Simulation summary

[DFT (r2SCAN)] Sr2IrNbO6 [C2/m], (11-2) surface (remark: may be polar): E_surf = 1.53 J/m2
[r²SCAN+U] Cu2CoO4 [Fd-3m]: atomic volume = 10.1 Å³/atom
[hybrid DFT (HSE06)] NaLaTa2O7 [I-4m2]: calculated direct gap Eg^dir = 4.14 eV
[a fit to the RPA's screening (on r²SCAN's bands)] Cl [Cmce]: range-separation parameter μ = 1.23 Å⁻¹
[DFT (r2SCAN)] V3C [C222_1]: formation energy per atom = -0.35 eV/atom
[r²SCAN+rVV10] Ho(TeO3)Cl(010) slab [Pnma] (remark: 4f levels left out): ionization potential (IP) = 7.33 eV
[DFT (r2SCAN)] AlCrSbO6 [P-42_1m]: formation energy per atom = -2.24 eV/atom
[DFT (r2SCAN)] Ag2PbGeS4 [Ama2]: theoretical density = 5.68 g cm⁻³, energy relative to competing phases = -1 meV per atom, cohesive energy = 3.44 eV/atom